{"compound": "NaAlSi", "space_group": "P4/nmm", "system": "(100) surface, 16.4 Å film", "method": "PBEsol", "work function [eV]": 3.40}